| Compound | System | Theory | Remark | Isotropic ¹¹⁹Sn hyperfine coupling a [MHz] | Axial ¹¹⁹Sn hyperfine coupling b (A∥ = a + 2b) [MHz] |
|---|---|---|---|---|---|
| cassiterite (tin(IV) oxide) | Zn dopant on a Sn site complexed with a H interstitial defect, charge 0, spin 1/2, about C1 symmetry, nucleus: Sn with 6 O at 2.05 to 2.08 Å, 4.8 Å from the atom with the most spin | HSE06 | the isotropic part lacks core polarization | 12.3 | -0.83 |